[r2SCAN meta-GGA] Ga2CaGe [No. 62]: permittivity at 633 nm (ε1) = 0.13, permittivity at 633 nm (ε2) = 32
[r2SCAN meta-GGA] Hf4GaC2Te [P-6m2]: field gradient Vzz (Te) = 16.1 ×10²¹ V/m², field gradient's asymmetry (Te) = 0.00